Simulation summary

With HSE06 on r2SCAN geometries, we obtain for a Ga atom (bonded to 5 O at 1.87 to 2.00 Å) (the lower in coupling of 2 such) in amorphous In-Ga-Zn-O (In:Ga:Zn = 1:3:2) (quenched sample no. 7, free of defects) (remark: such values missed their lab check; a learned potential made the glass) a ⁷¹Ga C_Q of -21.2 MHz.